DFT results

HSE06-D3(BJ)//r²SCAN+rVV10 gives the reaction Cu(SMe2)* + Cl* → Cu vacancy + CuCl(SMe2)(g) at a top Cu atom (originally bonded to 3 Cl) on (110)-oriented CuCl surface (periodic surface cell, 1.60 nm² in area) (remark: not checked against measurements; the whole slab distorted, so it may not be the real surface) a desorption energy of the etching product of 2.14 eV.
HSE06-D3(BJ)//r²SCAN+rVV10 predicts that the reaction Pb(PMe3)2* + 2 F* → Pb vacancy + PbF2(PMe3)2(g) at a top Pb atom (originally bonded to 7 F) on β-PbF2 (111) surface (periodic surface cell, 1.35 nm² in area) (remark: not checked against measurements; a state may be metastable; crowded by its periodic images; the vacancy's form may be peculiar to r2SCAN+rVV10) has a desorption energy of the etching product of 1.88 eV.
ωB97M-V//r²SCAN+rVV10 gives the reaction Cd(HCOO)2* → Cd vacancy + Cd(HCOO)2(g) at a top Cd atom (originally bonded to 7 F) on (111)-oriented CdF2 surface (periodic surface cell, 1.50 nm² in area) (remark: not checked against measurements; a state may be metastable) a desorption energy of the etching product of 4.41 eV.
RPBE//r²SCAN+rVV10 predicts that the reaction Y(HCOO)2* + F* → Y vacancy + YF(HCOO)2(g) at a top Y atom (originally bonded to 3 O and 3 F) on F-terminated bixbyite Y2O3(111) (3.1 F nm⁻²) (periodic surface cell, 1.94 nm² in area) (remark: not checked against measurements; a state may be metastable) has a desorption energy of the etching product of 4.72 eV.
HSE06-D3(BJ)//r²SCAN+rVV10 predicts that the reaction CaCl2(py)* + 2 H* (on O) → Ca vacancy holding 2 H + CaCl2(py)(g) (py = pyridine) at a top Ca atom (originally bonded to 5 O) on bare CaO(100) (1.37 nm² cell) (remark: not checked against measurements; a state may be metastable) has a desorption energy of the etching product of 4.70 eV.
RPBE//r²SCAN+rVV10 predicts that the reaction Zr(CH3CN)2* + 4 F* → Zr vacancy + ZrF4(CH3CN)2(g) at a top Zr atom (originally bonded to 6 F) on β-ZrF4(100) (1.54 nm² cell) (remark: not checked against measurements) has a desorption energy of the etching product of 0.57 eV.
HSE06-D3(BJ)//r²SCAN+rVV10 gives the reaction In(NH2)2* + F* → In vacancy + InF(NH2)2(g) at a top In atom (originally bonded to 3 O and 3 F) on F-terminated bixbyite In2O3(111) (3.4 F nm⁻²) (periodic surface cell, 1.78 nm² in area) (remark: not checked against measurements) a desorption energy of the etching product of 5.78 eV.
ωB97M-V//r²SCAN+rVV10 gives the reaction La(CF3COO)3* → La vacancy + La(CF3COO)3(g) at a top La atom (originally bonded to 8 Cl) on (10-10)-oriented LaCl3 surface (periodic surface cell, 1.96 nm² in area) (remark: not checked against measurements) a desorption energy of the etching product of 5.65 eV.
HSE06-D3(BJ)//r²SCAN+rVV10 predicts that the reaction Hf(CH3COO)3* + Cl* → Hf vacancy + HfCl(CH3COO)3(g) at a top Hf atom (originally bonded to 4 O and 3 Cl) on chlorinated monoclinic HfO2(-111), with 9.2 Cl per nm² (1.31 nm² cell) (remark: not checked against measurements; includes the strain of a crowded layer; may include a rearrangement of the surface) has a desorption energy of the etching product of 3.67 eV.
ωB97M-V//r²SCAN+rVV10 predicts that the reaction Sn(CO)* + 4 F* → Sn vacancy + SnF4(CO)(g) at a top Sn atom (originally bonded to 6 F) on SnF4(001) (1.65 nm² cell) (remark: not checked against measurements; a state may be metastable) has a desorption energy of the etching product of 3.68 eV.
HSE06-D3(BJ)//r²SCAN+rVV10 predicts that the reaction Mg(acnac)2* → Mg vacancy + Mg(acnac)2(g) (acnac = 4-iminopent-2-en-2-olate) at a top Mg atom (originally bonded to 5 F) on (110)-oriented MgF2 surface (periodic surface cell, 1.58 nm² in area) (remark: not checked against measurements; a state may be metastable) has a desorption energy of the etching product of 4.09 eV.
ωB97M-V//r²SCAN+rVV10 predicts that the reaction Hf(py)* + 4 F* → Hf vacancy + HfF4(py)(g) (py = pyridine) at a top Hf atom (originally bonded to 6 F) on amorphous HfOF2 (periodic surface cell, 1.39 nm² in area) (remark: not checked against measurements; a state may be metastable; one site of one small amorphous model) has a desorption energy of the etching product of 3.25 eV.
r²SCAN+rVV10 gives the reaction Co(acnac)2* + 2 H* (on O) → Co vacancy holding 2 H + Co(acnac)2(g) (acnac = 4-iminopent-2-en-2-olate) at a top Co atom (originally bonded to 5 O) on bare (100) facet of CoO (periodic surface cell, 1.42 nm² in area) (remark: not checked against measurements; a structure isn't fully relaxed; another spin state is close in energy) a desorption energy of the etching product of 2.50 eV.
r²SCAN+rVV10 gives the reaction Zr(OiPr)4* → Zr vacancy + Zr(OiPr)4(g) at a top Zr atom (originally bonded to 6 F; already out on the surface, 6.4 Å from its lattice site) on fluorinated (-111) surface of monoclinic ZrO2 with 18.0 F atoms per nm² (1.33 nm² cell of a rebuilt version of the surface) (remark: not checked against measurements; includes a rearrangement of the surface; the surface has many rebuilt forms, and lower ones may exist; the surface is metastable, as it has a lower form) a desorption energy of the etching product of 4.14 eV.
r²SCAN+rVV10 gives the reaction Pd(THF)2* + 2 Cl* → Pd vacancy + PdCl2(THF)2(g) at a top Pd atom (originally bonded to 4 Cl) on (110)-oriented α-PdCl2 (periodic surface cell, 1.55 nm² in area) (remark: not checked against measurements; a state may be metastable) a desorption energy of the etching product of 3.43 eV.
RPBE//r²SCAN+rVV10 gives the reaction Cu(CF3COO)2* → Cu vacancy + Cu(CF3COO)2(g) at a top Cu atom (originally bonded to 4 Cl) on (001)-oriented CuCl2 surface (periodic surface cell, 1.67 nm² in area) (remark: not checked against measurements; a lower magnetic state may exist; its electronic state is in doubt) a desorption energy of the etching product of -0.41 eV.
RPBE//r²SCAN+rVV10 predicts that the reaction Sc(Me2amd)3* + 3 H* (on O) → Sc vacancy holding 3 H + Sc(Me2amd)3(g) (Me2amd = N,N'-dimethylacetamidinate) at a top Sc atom (originally bonded to 5 O) on clean Sc2O3(111) surface of the bixbyite phase (periodic surface cell, 1.67 nm² in area) (remark: not checked against measurements; a state may be metastable) has a desorption energy of the etching product of -0.77 eV.
ωB97M-V//r²SCAN+rVV10 predicts that the reaction Al(hfac)2* + F* → Al vacancy + AlF(hfac)2(g) at a top Al atom (originally bonded to 6 F) on α-AlF3(01-12) at the hexacoordinated surface site (periodic surface cell, 1.92 nm² in area) (remark: not checked against measurements; a state may be metastable) has a desorption energy of the etching product of 5.56 eV.
rev-vdW-DF2//r²SCAN+rVV10 predicts that the reaction Sn(OCH3)2* + 2 F* → Sn vacancy + SnF2(OCH3)2(g) at a top Sn atom (originally bonded to 5 O and 1 F) on fluorinated rutile SnO2(110) (9.3 F/nm²) (periodic surface cell, 1.29 nm² in area) (remark: not checked against measurements; a state may be metastable; its electronic state is in doubt; sensitive to the slab's thickness) has a desorption energy of the etching product of 3.37 eV.
r²SCAN+rVV10 predicts that the reaction Mn(dmpe)* + 2 Cl* → Mn vacancy + MnCl2(dmpe)(g) (dmpe = 1,2-bis(dimethylphosphino)ethane) at a top Mn atom (originally bonded to 5 Cl) on (10-14)-oriented MnCl2 surface (periodic surface cell, 1.58 nm² in area) (remark: not checked against measurements) has a desorption energy of the etching product of 2.97 eV.
r²SCAN+rVV10 predicts that the reaction Sr(py)2* + 2 F* → Sr vacancy + SrF2(py)2(g) (py = pyridine) at a top Sr atom (originally bonded to 7 F) on (111)-oriented SrF2 surface (periodic surface cell, 1.29 nm² in area) (remark: not checked against measurements; a state may be metastable; crowded by its periodic images) has a desorption energy of the etching product of 5.97 eV.
RPBE//r²SCAN+rVV10 predicts that the reaction NiCl2(N2H4)* → NiCl2(N2H4)(g) at the added Ni atom (originally bonded to 3 Ni) on Ni(111) + adatom (periodic surface cell, 1.30 nm² in area) (remark: not checked against measurements; a state may be metastable) has a desorption energy of the etching product of 1.49 eV.
RPBE//r²SCAN+rVV10 gives the reaction La(OiPr)3* → La vacancy + La(OiPr)3(g) at a top La atom (originally bonded to 9 F) on LaF3(0001) (1.33 nm² cell) (remark: not checked against measurements) a desorption energy of the etching product of 1.83 eV.
rev-vdW-DF2//r²SCAN+rVV10 gives the reaction Sc(acnac)2* + F* → Sc vacancy + ScF(acnac)2(g) (acnac = 4-iminopent-2-en-2-olate) at a top Sc atom (originally bonded to 5 F) on fivefold-coordinated site on ScF3(100) (periodic surface cell, 1.62 nm² in area) (remark: not checked against measurements; a state may be metastable; includes a rearrangement of the surface; the vacancy's form may be peculiar to r2SCAN+rVV10) a desorption energy of the etching product of 3.93 eV.
RPBE//r²SCAN+rVV10 predicts that the reaction Ni(en)* + 2 Cl* → NiCl2(en)(g) (en = ethylenediamine) at the added Ni atom (originally bonded to 4 Cl) on NiCl2(10-14) carrying one additional NiCl2 formula unit (periodic surface cell, 1.44 nm² in area) (remark: not checked against measurements) has a desorption energy of the etching product of 0.41 eV.
ωB97M-V//r²SCAN+rVV10 predicts that the reaction In(SCH3)2* + F* → In vacancy + InF(SCH3)2(g) at a top In atom (originally bonded to 6 F) on (01-12)-oriented InF3 surface (periodic surface cell, 1.17 nm² in area) (remark: not checked against measurements) has a desorption energy of the etching product of 4.26 eV.
RPBE//r²SCAN+rVV10 predicts that the reaction Cr(CH3COO)3* + 3 H* (on O) → Cr vacancy holding 3 H + Cr(CH3COO)3(g) at a top Cr atom (originally bonded to 5 O) on bare (01-12) facet of Cr2O3 (periodic surface cell, 1.32 nm² in area) (remark: not checked against measurements; a state may be metastable; the last uptake includes an O atom's return to its site) has a desorption energy of the etching product of 2.65 eV.
RPBE//r²SCAN+rVV10 predicts that the reaction Zn(PMe3)2* + 2 F* → ZnF2(PMe3)2(g) at the added Zn atom (originally bonded to 5 F) on ZnF2(110) carrying one additional ZnF2 formula unit (periodic surface cell, 1.65 nm² in area) (remark: not checked against measurements; a state may be metastable) has a desorption energy of the etching product of 1.50 eV.
RPBE//r²SCAN+rVV10 predicts that the reaction Co(acac)2* → Co(acac)2(g) at the added Co atom (originally bonded to 4 Cl) on CoCl2(10-14) carrying one additional CoCl2 formula unit (periodic surface cell, 1.49 nm² in area) (remark: not checked against measurements; another spin state is close in energy; its electronic state is in doubt) has a desorption energy of the etching product of -0.60 eV.
ωB97M-V//r²SCAN+rVV10 gives the reaction Zr(en)* + 4 F* → Zr vacancy + ZrF4(en)(g) (en = ethylenediamine) at a top Zr atom (originally bonded to 6 F) on β-ZrF4(100) (1.54 nm² cell) (remark: not checked against measurements) a desorption energy of the etching product of 4.37 eV.
r²SCAN+rVV10 predicts that the reaction Ti(OiPr)4* + 4 H* (on O) → Ti vacancy holding 4 H + Ti(OiPr)4(g) at a top Ti atom (originally bonded to 5 O) on bare rutile TiO2(110) (1.15 nm² cell) (remark: not checked against measurements; a state may be metastable; crowded by its periodic images; sensitive to the slab's thickness) has a desorption energy of the etching product of 2.44 eV.
RPBE//r²SCAN+rVV10 predicts that the reaction CrCl3* → Cr vacancy + CrCl3(g) at a top Cr atom (originally bonded to 5 F) on fivefold-coordinated site on CrF3(01-12) (periodic surface cell, 1.27 nm² in area) (remark: not checked against measurements; a state may be metastable; includes a rearrangement of the surface) has a desorption energy of the etching product of 1.37 eV.